Computed values

At the DFT-PBE level, a nanosheet of ordered W₀.₅Mo₀.₅Se₂ shows an ionization potential of 5.24 eV.
At the DFT-PBEsol level, a sheet of BN (+0.75% biaxial strain in its plane) shows an ionization potential of 5.93 eV.
According to DFT-PBE, a nanosheet of Sn₃SSe₅ (remark: doubtful) has an ionization potential of 6.10 eV.
At the DFT-r2SCAN level, a sheet of GeSe shows an ionization potential of 4.65 eV.
According to DFT-PBEsol, a nanosheet of Sn₃PbS₂Se₂ (+0.75% biaxial strain in its plane) (remark: doubtful) has an ionization potential of 4.54 eV.
At the HSE06@PBE level, a sheet of W2Se3S shows an ionization potential of 5.37 eV.
At the DFT-PBE level, a nanosheet of SnS shows an ionization potential of 4.48 eV.
According to DFT-PBEsol, a nanosheet of GeBiSbTe₄ (+2% uniaxial strain in its plane, at right angles to a shortest lattice vector) (remark: doubtful) has an ionization potential of 5.29 eV.
At the DFT-PBE level, a nanosheet of Bi₅SbS₉ (+1% biaxial strain in its plane) shows an ionization potential of 6.22 eV.
At the DFT (LDA) level, a nanosheet of PbO (+6% uniaxial strain in its plane, at right angles to a shortest lattice vector) shows an ionization potential of 5.10 eV.
At the DFT-HSE06 level, a nanosheet of TiSSe shows an ionization potential of 6.70 eV.
At the DFT-PBEsol level, a sheet of InSbSeTe2 (remark: doubtful) shows an ionization potential of 5.40 eV.
According to revPBE+D3(BJ), a sheet of Sn3ZnO4 (+4.5% biaxial strain in its plane) (remark: doubtful) has an ionization potential of 5.02 eV.
According to DFT-r2SCAN, a nanosheet of ordered VS₁.₅Se₀.₅ (+1% biaxial strain in its plane) (remark: doubtful) has an ionization potential of 5.97 eV.
At the PBE0@PBE level, a nanosheet of BiSb₃S₆ (+1% uniaxial strain in its plane, at right angles to a shortest lattice vector) (remark: doubtful) shows an ionization potential of 6.26 eV.
According to DFT-PBEsol, a nanosheet of ZrNBr (-1% biaxial strain in its plane) has an ionization potential of 6.20 eV.
At the r2SCAN+SOC level, a nanosheet of Sb₂Te₃ shows an ionization potential of 5.08 eV.
According to HSE06@PBE, a sheet of HfSSe (+1.6% uniaxial strain along a shortest lattice vector) has an ionization potential of 6.12 eV.
According to HSEsol, a nanosheet of ordered Sn₀.₅Ge₀.₅Se (+3.6% biaxial strain in its plane) has an ionization potential of 5.56 eV.
According to DFT-r2SCAN, a sheet of HfSnS4 has an ionization potential of 6.94 eV.
According to DFT (LDA), a nanosheet of SnSc₂Se₂Te₂ (remark: doubtful) has an ionization potential of 5.32 eV.
At the rev-vdW-DF2 level, a nanosheet of CoSBr shows an ionization potential of 5.88 eV.
At the LAK level, a sheet of Sb2Se2Te (-1.5% biaxial strain in its plane) (remark: doubtful) shows an ionization potential of 5.60 eV.
At the DFT-r2SCAN level, a nanosheet of GeS shows an ionization potential of 5.30 eV.
At the r2SCAN+D3(BJ) level, a sheet of Bi2S3 (on the lattice of Bi2Se3) shows an ionization potential of 6.73 eV.
According to DFT-r2SCAN, a sheet of MoSSe has an ionization potential of 5.75 eV.
At the DFT (LDA) level, a nanosheet of ScTeCl (-2% uniaxial strain along a shortest lattice vector) shows an ionization potential of 7.06 eV.
According to DFT-PBEsol, a nanosheet of ordered W₀.₅Mo₀.₅O₂ has an ionization potential of 6.54 eV.
At the DFT-PBEsol level, a nanosheet of SnSe (-2% biaxial strain in its plane) shows an ionization potential of 3.99 eV.
At the DFT-PBE level, a nanosheet of TiS₂ shows an ionization potential of 5.75 eV.
According to RPBE, a nanosheet of ordered MoSe₀.₅S₁.₅ (remark: doubtful) has an ionization potential of 5.45 eV.
According to PBE+D3(BJ), a nanosheet of GeSnS₂Se₂ (+2.4% biaxial strain in its plane) has an ionization potential of 6.02 eV.